First-principles data

Task: estimate the DFT (r2SCAN) result for magnesium substituting for hafnium paired with an interstitial lithium atom (Mg_{Hf}–Li_{i}) in m-HfO2 (remark: the host may rearrange around Mg_Hf–Li_i(+1)).
Answer: binding energy (positive if they attract) (Mg_Hf(0) + Li_i(+1) → Mg_Hf–Li_i(+1)) 0.58 eV